DFT results

formula; symmetry; case; functional; remark; relaxation volume for q = -3, EF at the VBM [Å³]; relaxation volume at charge -3, Fermi level at the bottom of the conduction band [Å³]
o-HfO₂; Pca2₁; hafnium–oxygen divacancy, lowest-energy configuration for each charge state; DD-r2SCAN; "a doubtful electronic state; not checked against measurements"; 7.1; 1.6